Computed values

C [Fd-3m], in shear on (111) along [1-10], other stresses relaxed; r2SCAN; bond length d of the most stretched C–C pair at a shear strain of 0%: 1.541 Å; bond length d of the most stretched C–C pair at a shear strain of 1.4%: 1.541 Å; bond length d of the most stretched C–C pair at a shear strain of 3.5%: 1.542 Å; bond length d of the most stretched C–C pair at a shear strain of 7%: 1.547 Å; bond length d of the most stretched C–C pair at a shear strain of 10.5%: 1.554 Å; bond length d of the most stretched C–C pair at a shear strain of 14%: 1.565 Å